Computed values

At the LDA level, TiCrCo4 (F-43m) shows an electronic density of states near the Fermi level (within about 0.4 eV) of 1.648 states/eV per atom, a spin polarization around the Fermi energy of -1.67 % and a highest spin moment of any atom of 2.345 Bohr magnetons. At the r2SCAN level, orthorhombic Mo5B2Si (No. 69) shows an electronic density of states near the Fermi level (within about 0.4 eV) of 0.585 states/eV per atom. According to LAK, a neutral Sn-on-Li antisite (site 1 of 6) in Li7Sn2 (Cmmm) (36-atom cell) has an electronic density of states near the Fermi level (within about 0.4 eV) of 0.218 states/eV per atom. At the PBEsol level, the point defect Va_N⁰ in tetragonal zirconium nitride (Zr2N) (No. 136) (supercell of 24 atoms) (remark: doubtful: the average over energy may be far from the value at the Fermi level itself, and can even change the other way) shows an electronic density of states near the Fermi level (within about 0.4 eV) of 0.634 states/eV per atom. According to r2SCAN, a neutral Ta vacancy in Ta2NbIr (Fm-3m) (32-atom cell) has an electronic density of states near the Fermi level (within about 0.4 eV) of 0.632 states/eV per atom. At the LDA level, ε-Ti2N (No. 136) shows an electronic density of states near the Fermi level (within about 0.4 eV) of 0.527 states/eV per atom. According to PBEsol, GeSn3 (R3m) has an electronic density of states near the Fermi level (within about 0.4 eV) of 0.121 states/eV per atom. At the GFN1-xTB (tight binding) level, the point defect Si_Ge⁰ in rhombohedral GeSi7 (No. 146) (supercell of 32 atoms) shows an electronic density of states near the Fermi level (within about 0.4 eV) of 0.227 states/eV per atom.